Computed values

RhV in Cmmm / DFT-HSE06 / DOS near EF (about ±0.4 eV): 0.298 states/eV per atom
Pt2B in P6_3/mmc / AM05 / DOS near EF (about ±0.4 eV): 0.526 states/eV per atom
Sn2NiCdN4 in P222_1, SL with (m, n) = (2, 2) / DFT-r2SCAN / DOS near EF (about ±0.4 eV): 0.095 states/eV per atom / DOS spin polarization near EF: -53.68 % / largest on-site spin moment: 1.569 μ_B
RhNiY2 in Pmma, SL with (m, n) = (1, 1) / r²SCAN+rVV10 / DOS near EF (about ±0.4 eV): 0.498 states/eV per atom